Simulation summary

Q: What does DFT-PBEsol give for structurally amorphous Ni36Al54O10 (rapidly cooled from the liquid state) (remark: its elements have begun to separate, so it may depend on the cell's size; a learned potential made the glass)?
A: The mass density (ρ_m) is 4.79 g/cm³.

Q: What does rev-vdW-DF2 give for solid Zr(C5Me5)2H2 (molecular lattice, space group P21212, primitive-cell Z = 8)?
A: The D_calc is 1.303 g/cm³, the shortest lattice parameter is 15.291 Å, the intermediate unit cell dimension is 15.548 Å and the length of the longest crystallographic axis is 15.593 Å.

Task: estimate the r2SCAN+rVV10 result for HfO2, tetragonal, S.G. P42/nmc, cation sites 6.25% Ca and 12.5% Ta (cell and ions relaxed to zero stress, single Hf26Ta4Ca2O64 SQS cell) (remark: the tetragonal cell is distorted, and is tetragonal only on average).
Answer: density (ρ) 9.944 g/cm³ and effective IR-active phonon frequency 221 1/cm

Q: What does r2SCAN+rVV10 give for La-V co-doped m-HfO2 (P21/c), 9.38 cat% La and 9.38 cat% V (cell and ions relaxed to zero stress, single Hf26La3V3O64 SQS cell)?
A: The density (ρ) is 9.201 g/cm³ and the effective IR-active phonon frequency is 294 1/cm.

Q: What does r2SCAN+rVV10 give for aluminum-doped Hf0.25Zr0.75O2 in the polar Pca2_1 phase, Al on 6.25% of cation sites with compensating V_O on 1.56% of O sites (cell and ions relaxed to zero stress, single Zr23Hf7Al2O63 SQS cell)?
A: The density (ρ) is 6.846 g/cm³ and the effective IR-active phonon frequency is 279 1/cm.

Q: What does rev-vdW-DF2 give for solid Mo(hfac)3 (molecular crystal, space group P-3, 6 formula units per primitive cell)?
A: The D_calc is 2.153 g/cm³, the lattice constant a is 18.282 Å and the lattice constant c is 11.462 Å.

Q: What does r2SCAN+rVV10 give for Sr-doped t-ZrO2 (P42/nmc) with 3.12% cation substitution, 1.56% charge-compensating and 1.56% uncompensated O vacancies per O site (cell and ions relaxed to zero stress, single Zr31SrO62 SQS cell)?
A: The density (ρ) is 6.008 g/cm³ and the effective IR-active phonon frequency is 202 1/cm.

Task: estimate the rev-vdW-DF2 result for solid Cr(C11H11)2 (C11H11 has SMILES Cc1ccc(C)[c-]2cccc12) (molecular crystal, C1c1, 4 formula units per primitive cell).
Answer: D_calc 1.366 g/cm³ and unit cell dimension along the unique axis 18.150 Å

Q: What does r2SCAN+rVV10 give for wurtzite GaN with Mg on 16.7% of the cation sites and Hf on 16.7% of the cation sites ((0001) film at 0% biaxial strain, one quasi-random Ga32Mg8Hf8N48 cell)?
A: The density (ρ) is 6.460 g/cm³, the effective polar phonon frequency perpendicular to c is 532 1/cm and the effective polar phonon frequency for E ∥ c is 472 1/cm.

Q: What does DFT-PBEsol give for Rh randomly substituted for Si in rhodium silicide (Pnma) (concentration 24% on the silicon sublattice, 12.0 per 100 sites overall) (remark: the lattice partly rebuilt itself on relaxing; a cell changed shape, which a film might not allow; not fully relaxed)?
A: The D_calc is 9.15 g/cm³ and the volume change relative to the perfect crystal with the same number of lattice sites (uncertainty at least 0.5 percentage points) is 0.0 %.

Task: estimate the rev-vdW-DF2 result for solid Ga(C9H16NO2)3 (C9H16NO2 has SMILES CCOCCN=C(C)C=C(C)[O-]) (molecular crystal, space group P21/c, 4 formula units per primitive cell).
Answer: D_calc 1.301 g/cm³ and unit cell dimension along the unique axis 8.537 Å

Task: estimate the DFT-PBEsol result for chemical (antisite) disorder in ScAl (Pm-3m) (degree of long-range order 0.75 on a scale from 0 (random) to 1 (ordered), ferromagnetic initial guess) (remark: relaxed without spin).
Answer: D_calc 3.12 g/cm³ and volume change relative to the perfect crystal with the same number of lattice sites (uncertainty at least 0.5 percentage points) 1.8 %

Q: What does DFT-PBEsol give for randomly placed Co atoms on Si sites in CoSi2 (Fm-3m) (2.9 per 100 lattice sites, or 4% of the Si sites, begun with parallel moments)?
A: The D_calc is 5.24 g/cm³ and the volume change relative to the perfect crystal with the same number of lattice sites (uncertainty at least 0.5 percentage points) is -0.6 %.

Task: estimate the rev-vdW-DF2 result for solid Ti(C9H16NO2)2(NEt2)2 (C9H16NO2 has SMILES COCCCN=C(C)C=C(C)[O-]) (hypothetical molecular crystal built by substitution into the Zr analogue's structure, C2/c, 2 f.u. per primitive cell).
Answer: D_calc 1.186 g/cm³ and unit cell dimension along the unique axis 9.606 Å

Q: What does r2SCAN+rVV10 give for ZrO2 in the monoclinic P21/c phase, V substituting on 3.12% of cation sites and N on 1.56% of anion sites (cell and ions relaxed to zero stress, single Zr31VO63N SQS cell)?
A: The density (ρ) is 5.799 g/cm³ and the effective IR-active phonon frequency is 346 1/cm.

Q: What does r2SCAN+rVV10 give for aluminum- and hydrogen-doped tetragonal Hf0.5Zr0.5O2 (space group P42/nmc) with Al on 6.25% of the cation sites and H on 3.12% of the anion sites (cell and ions relaxed to zero stress, single Hf15Zr15Al2O62H2 SQS cell) (remark: the tetragonal cell is distorted, and is tetragonal only on average)?
A: The density (ρ) is 7.969 g/cm³.

Q: What does rev-vdW-DF2 give for solid MoSn(tBu)2(C5H5)(Me)(CO)3 (molecular crystal, space group C2/c, Z = 4 in the primitive cell)?
A: The D_calc is 1.704 g/cm³ and the unit cell dimension along the unique axis is 8.496 Å.

Task: estimate the r2SCAN+rVV10 result for Mg-Nb co-doped m-HfO2 (P21/c), 6.25 cat% Mg and 12.5 cat% Nb (cell and ions relaxed to zero stress, single Hf26Nb4Mg2O64 SQS cell).
Answer: density (ρ) 9.345 g/cm³ and effective IR-active phonon frequency 341 1/cm

Q: What does DFT-PBEsol give for randomly placed I atoms on Cu sites in Cu (Fm-3m) (5.8 per 100 lattice sites) (remark: the lattice partly rebuilt itself on relaxing; a cell changed shape, which a film might not allow; not fully relaxed)?
A: The D_calc is 9.02 g/cm³ and the volume change relative to the perfect crystal with the same number of lattice sites (uncertainty at least 0.5 percentage points) is 9.8 %.

Task: estimate the r2SCAN+rVV10 result for Sc,Cl-codoped polar orthorhombic Hf0.5Zr0.5O2 (Pca2₁) with Sc on 6.25% of cation sites and Cl on 3.12% of anion sites (cell and ions relaxed to zero stress, single Hf15Zr15Sc2O62Cl2 SQS cell).
Answer: density (ρ) 7.936 g/cm³ and effective IR-active phonon frequency 300 1/cm

Task: estimate the DFT-PBEsol result for structurally amorphous Ni30Al45C25 (rapidly cooled from the liquid state) (remark: some light atoms bonded to each other; not fully relaxed; a learned potential made the glass).
Answer: mass density (ρ_m) 4.53 g/cm³

Q: What does DFT-PBEsol give for amorphous Ni36Al24O40 (melt-quenched, begun with parallel moments) (remark: its elements have begun to separate, so it may depend on the cell's size; one sample has a void; a learned potential made the glass)?
A: The mass density (ρ_m) is 4.90 g/cm³.

Task: estimate the r2SCAN+rVV10 result for Sr/Mo co-substituted Pca2₁ HfO2 (Sr on 3.12% of cation sites, Mo on 3.12% of cation sites) (cell and ions relaxed to zero stress, single Hf30SrMoO64 SQS cell).
Answer: density (ρ) 10.195 g/cm³ and effective IR-active phonon frequency 298 1/cm

Q: What does rev-vdW-DF2 give for solid Yb(C2H12B2N)2(thf)2 (C2H12B2N has SMILES [BH3-][N+]([BH3-])(C)C) (molecular crystal, space group P21/c, 4 formula units per primitive cell) (remark: the crystal's bond lengths may be wrong, to judge by measurements)?
A: The D_calc is 1.480 g/cm³ and the unit cell dimension along the unique axis is 20.875 Å.

Task: estimate the rev-vdW-DF2 result for solid Ta(C5H15N2Si)2Cl3 (C5H15N2Si has SMILES CN(C)[N-][Si](C)(C)C) (molecular crystal, space group P21/c, Z = 8 in the primitive cell).
Answer: D_calc 1.781 g/cm³ and unit cell dimension along the unique axis 10.299 Å

Task: estimate the rev-vdW-DF2 result for solid Zr(C5H9N2)4 (C5H9N2 has SMILES CC(=N)C=C(C)[NH-]) (molecular crystal, space group P21/c, Z = 8 in the primitive cell).
Answer: D_calc 1.394 g/cm³ and unit cell dimension along the unique axis 8.210 Å

Task: estimate the r2SCAN+rVV10 result for tetragonal (P42/nmc) Hf0.25Zr0.75O2 with Ga on 12.5% of the cation sites and compensating vacancies on 3.12% of the O sites (stress-free, one quasi-random Zr21Hf7Ga4O62 cell) (remark: the tetragonal cell is distorted, and is tetragonal only on average).
Answer: density (ρ) 6.961 g/cm³ and effective IR-active phonon frequency 281 1/cm

Q: What does r2SCAN+rVV10 give for wurtzite ZnS with Ca on 41.7% of the cation sites (stress-free, one quasi-random Zn28Ca20S48 cell)?
A: The density (ρ) is 3.142 g/cm³, the effective polar phonon frequency perpendicular to c is 222 1/cm and the effective polar phonon frequency for E ∥ c is 199 1/cm.

Task: estimate the r2SCAN+rVV10 result for 6.25 cat.% Al-doped tetragonal (P42/nmc) ZrO2 with charge-compensating vacancies on 1.56% of the oxygen sites and the dopants filling consecutive cation planes perpendicular to the c axis of the polar phase (no applied stress or strain, modeled with a Zr30Al2O63 cell).
Answer: density (ρ) 5.927 g/cm³ and effective IR-active phonon frequency 229 1/cm

Q: What does DFT-PBEsol give for Cu randomly substituted for Al in scandium trialuminide (Pm-3m) (concentration 4% on the aluminum sublattice, 2.9 per 100 sites overall)?
A: The D_calc is 3.22 g/cm³ and the volume change relative to the perfect crystal with the same number of lattice sites (uncertainty at least 0.5 percentage points) is -1.0 %.

Task: estimate the rev-vdW-DF2 result for solid Co(C12H28NP2Se2)2 (C12H28NP2Se2 has SMILES CC(C)P(=[Se])(N=P([Se-])(C(C)C)C(C)C)C(C)C) (molecular crystal, space group P-1, Z = 2 in the primitive cell).
Answer: D_calc 1.641 g/cm³

Q: What does rev-vdW-DF2 give for solid Lu(bipy)(C6H9O2)3 (C6H9O2 has SMILES CCC(=O)C=C(C)[O-]) (hypothetical molecular crystal built by substitution into the Er analogue's structure, P21/c, 4 f.u. per primitive cell)?
A: The D_calc is 1.659 g/cm³ and the unit cell dimension along the unique axis is 22.787 Å.